Simulation summary

We ran vdW-DF2 on CoCp(CO)2 adsorbed on bare Rh(111) (coverage 1.01 per nm², intact) (remark: at best metastable, as a reacted form is lower in r2SCAN+rVV10) and found that its shortest bond from adsorbate C to surface Rh is 1.98 Å. When HCN* on the Si-terminated RhSi(011) surface (MnP structure type, axes b < a < c) is calculated with rev-vdW-DF2, the shortest bond from adsorbate C to surface Rh is 2.07 Å, the shortest bond from adsorbate C to surface Si is 2.34 Å, the shortest bond from adsorbate N to surface Si is 1.80 Å, the C-H bond length within the adsorbate is 1.10 Å and the C-N bond length within the adsorbate is 1.26 Å. When CHCCHCC on Al/Rh-terminated RhAl(110) is calculated with rev-vdW-DF2, the shortest bond from adsorbate C to surface Rh is 2.03 Å, the shortest bond from adsorbate C to surface Al is 2.15 Å, the longest C-C bond length within the adsorbate is 1.43 Å and the C-H bond length within the adsorbate is 1.10 Å.